Calculated properties

According to LDA, an YAlO3(11-20) slab in R-3c, No. 167 (10.5 Å thick film) (remark: doubtful: it includes the strain energy of another functional's geometry) has a surface energy of 1.75 J/m^2.